{"compound": "H-transfer step from adsorbed CHCOH to the Ru(0001) surface, CHCOH* → CCOH* + H*", "method": "harmonic transition-state theory on rev-vdW-DF2", "remark": "this method missed its lab check on barriers", "log10(kf/s⁻¹) at 200 °C": 6.5, "log10(kf/s⁻¹) at 300 °C": 7.7, "log10(kf/s⁻¹) at 400 °C": 8.5, "log10 of the reverse rate constant in s⁻¹ at 300 °C, per site at unit coverages": 7.0, "base-10 logarithm of the reactive sticking coefficient at 300 °C": 0.0}
{"compound": "Si(100)-(2×1)-H phase with all dimers doubly occupied as H–Si–Si–H", "system": "band of the antisymmetric Mo-Cl stretch of Cl bonded to Mo (the higher in wavenumber of 2 such; one mode per cell) at the reacting site after the step Si-H* + MoCl5 → Si-MoCl4* + HCl, A_cell = 1.2 nm²", "method": "rev-vdW-DF2", "remark": "the product may have lower forms", "mean length of the bonds involved in the stretch [angstrom]": 2.257}